Th3AsN3 in R-3, #148 was studied in HSE, where its theoretical minimum direct energy gap equals 1.07 eV and its theoretical Eg (with SOC) equals 0.98 eV.
Ir2MnSi in I4/mmm, #139 was studied in r²SCAN, from the Fermi surface, where its average plasma frequency equals 3.44 eV.